Crystal & Symmetry & Functional & Electronic density of states at the Fermi level N(E$_{F}$) [per eV per atom] \\
\hline
Ca1 Hf1 Ir2 Ti1 & I-4m2 & DFT-r2SCAN & 0.74 \\
Y$_{2}$Ga$_{2}$Al & C2/m & DFT-r2SCAN & 0.47 \\
Ba2SrSb2 & P4/mbm & r2SCAN+rVV10 & 0.076 \\
Ca3Ir4Si4 & I-43m & DFT-r2SCAN & 0.46 \\
LaRh$_{3}$Ge$_{2}$ & P6/mmm & DFT-r2SCAN & 0.25 \\
PdAuTe4 & C2/m & r2SCAN+rVV10 & 0.42 \\
CaY$_{5}$Te$_{6}$ & C2/m & r2SCAN+rVV10 & 0.47 \\
Sc4As3Te & Cmmm & DFT-r2SCAN & 0.27 \\
Zr5NiSn3 & P63/mcm & DFT-r2SCAN & 0.89 \\
Na$_{2}$PdIn$_{8}$ & P4/mmm & DFT-r2SCAN & 0.34 \\
niobium diantimonide & C2/m & DFT-r2SCAN & 0.12 \\
Ir$_{3}$Bi$_{2}$S$_{2}$ & C2/m & DFT-r2SCAN & 0.34 \\
YMg8Ag4 & I4/mmm & DFT-r2SCAN & 0.47 \\
LaIrSi2 & R-3m & DFT-r2SCAN & 0.37 \\
SrLa$_{3}$Y$_{2}$Te$_{6}$ & C2/m & r2SCAN+rVV10 & 0.61 \\
Au$_{9}$Sn & C2/m & DFT-r2SCAN & 0.29 \\
Ti$_{2}$CoIr$_{2}$CuIn$_{2}$ & P$\bar{4}$m2 & DFT-r2SCAN & 0.55 \\
Sc$_{2}$TiGa$_{9}$ & P4/mmm & DFT-r2SCAN & 0.40 \\
HfZrNi & Ima2 & DFT-r2SCAN & 0.86 \\
LaAgAu$_{2}$ & Pmmn & DFT-r2SCAN & 0.42 \\
YMg$_{14}$Sn & Amm2 & DFT-r2SCAN & 0.42 \\
ordered LaSe$_{0.2}$S$_{0.8}$ & Immm & r2SCAN+rVV10 & 0.58 \\
Mg$_{2}$AgIn$_{8}$ & P4/mmm & DFT-r2SCAN & 0.40 \\
FeCuZn$_{3}$ & P2$_{1}$/m & DFT-r2SCAN & 0.34 \\